4H-SiC, silicon-on-carbon antisite next to a carbon-on-silicon antisite (SiC–CSi), minimum-energy configuration at every charge state; HSE06 (remark: not checked against measurements); relaxation volume in charge state +1 with the Fermi level at the valence band maximum: 3.4 Å3; relaxation volume in charge state +1 with the Fermi level at the conduction band minimum: 3.8 Å3; dE_f/dε_∥ ((001) biaxial strain, tension positive, charge state +1, EF = E_VBM): -81 meV/%; strain derivative of the defect formation energy for uniaxial stress along [100] (tensile strain positive), charge state +1, EF at the VBM, minimum over defect orientations: -67 meV/%; max ∂E_form/∂ε for [100] uniaxial stress, tension positive, maximum taken over orientations, charge state q = +1, εF = VBM: 37 meV/%
wurtzite AlN with 16.7% Ca and 16.7% Ti on the cation sublattice, (0001) film, -2% biaxial strain, Al32Ca8Ti8N48 SQS cell, homogeneous polarization switching via the h-BN-like structure; PBEsol (remark: not checked against measurements); polarization reversal barrier: 430.3 meV per formula unit; energy of the switched state referenced to the as-built state, dopants staying on the same sites: -5.2 meV per formula unit; Ps along c (ΔP/2): 128.4 μC/cm²